Task: estimate the r²SCAN result for CrWN2 (#25) (ε_biax = -0.8% in the (001) plane).
Answer: D(E) averaged from about 0.2 eV below to about 0.2 eV above E_F 0.622 states/eV per atom, ⟨v_F⟩ 3.300 10⁵ m/s, ΔE vs. the undeformed cell 3.281 meV atom⁻¹ and average of the two in-plane principal stresses (tension taken as positive) -7.149 GPa

Task: estimate the r²SCAN+SOC result for PdAu (#221).
Answer: D(E) averaged from about 0.2 eV below to about 0.2 eV above E_F 0.719 states/eV per atom

Task: estimate the HSE result for ordered ScAs0.5Sb0.5 (#166) (ε_biax = +0.75% in the (10-10) plane).
Answer: D(E) averaged from about 0.2 eV below to about 0.2 eV above E_F 0.117 states/eV per atom

Q: What does GGA-PBEsol give for CoCu2Al4 (#166)?
A: The D(E) averaged from about 0.2 eV below to about 0.2 eV above E_F is 0.459 states/eV per atom, the electron spin polarization in an energy window around E_F is -12.02 % and the highest spin magnetic moment among all atomic sites is 0.650 Bohr magnetons.

Task: estimate the revTPSS result for ZrTiIr6 (Fm-3m) (+1.6% uniaxial strain along [001], other dimensions held).
Answer: D(E) averaged from about 0.2 eV below to about 0.2 eV above E_F 0.744 states/eV per atom

Task: estimate the LDA result for MoIrCo5Al (Amm2).
Answer: D(E) averaged from about 0.2 eV below to about 0.2 eV above E_F 1.201 states/eV per atom

Task: estimate the GGA-PBEsol result for lithium thioantimonate (#139).
Answer: D(E) averaged from about 0.2 eV below to about 0.2 eV above E_F 0.545 states/eV per atom

Task: estimate the r²SCAN result for Au2AgCu2Zn2 (C2/m).
Answer: D(E) averaged from about 0.2 eV below to about 0.2 eV above E_F 0.268 states/eV per atom

Task: estimate the HISS+SOC result for V5In (Cmmm).
Answer: D(E) averaged from about 0.2 eV below to about 0.2 eV above E_F 0.469 states/eV per atom

Q: What does rMS-RPBEl give for Cu6AlGe (#123)?
A: The D(E) averaged from about 0.2 eV below to about 0.2 eV above E_F is 0.289 states/eV per atom.

Task: estimate the mBEEF result for PdPt2Si4 (R-3m) (on the lattice of PdNi2Si4).
Answer: D(E) averaged from about 0.2 eV below to about 0.2 eV above E_F 0.252 states/eV per atom

Q: What does r²SCAN give for Be5Fe (#216) (ε_[001] = +1.5%, uniaxial)?
A: The D(E) averaged from about 0.2 eV below to about 0.2 eV above E_F is 0.470 states/eV per atom, the electron spin polarization in an energy window around E_F is -70.50 %, the highest spin magnetic moment among all atomic sites is 1.906 Bohr magnetons, the ΔE vs. the undeformed cell is 1.736 meV atom⁻¹ and the uniaxial tensile stress (negative in compression) is 4.022 GPa.

Task: estimate the SG4 result for RhZn7 (#225) (lattice fixed to that of RhPd7) (remark: doubtful).
Answer: D(E) averaged from about 0.2 eV below to about 0.2 eV above E_F 0.339 states/eV per atom

Q: What does GGA-PBEsol give for Ru3Ni2Cu (#99)?
A: The D(E) averaged from about 0.2 eV below to about 0.2 eV above E_F is 1.222 states/eV per atom.

Q: What does r²SCAN-L give for Sc3Co2Zn (P4/mmm) (remark: not the ground state; doubtful)?
A: The D(E) averaged from about 0.2 eV below to about 0.2 eV above E_F is 0.605 states/eV per atom.

Q: What does HISS give for Ni3AgSn2Sb (#8) (ε_biax = -1.5% in the (100) plane)?
A: The D(E) averaged from about 0.2 eV below to about 0.2 eV above E_F is 0.286 states/eV per atom, the ΔE vs. the undeformed cell is 3.998 meV atom⁻¹ and the average of the two in-plane principal stresses (tension taken as positive) is -2.405 GPa.